{"compound": "Sr3Ga2O6", "space_group": "P1", "system": "(100) surface", "method": "r2SCAN+rVV10", "E_surf [J m-2]": 1.21}
{"compound": "LaMg2ZnP3", "space_group": "P63/mmc", "method": "r2SCAN meta-GGA", "V/N [Å³/atom]": 22.7}
{"compound": "zinc blende magnesium monosulfide", "system": "(110) surface, atoms: as cut, against: water", "method": "r2SCAN+rVV10", "ionization energy (IE) calculated with a semilocal XC functional [eV]": 5.73, "electron affinity χ from a semilocal functional [eV]": 1.51}
{"compound": "LiTaO2", "space_group": "P63/mmc", "method": "SCAN", "density [g/cm³]": 9.73}